Computed values

According to r2SCAN+rVV10, clean GaAs(110) with adsorbed SiHCl3 (associative (non-dissociative) adsorption at 0.74 nm⁻²) (remark: at best metastable, as a reacted form is lower in r2SCAN+rVV10) has a shortest nonbonded distance from adsorbate Cl to surface Ga of 3.06 Å, a largest change in Si-Cl bond length on adsorption of 0.018 Å and a largest change in Si-H bond length on adsorption of -0.003 Å.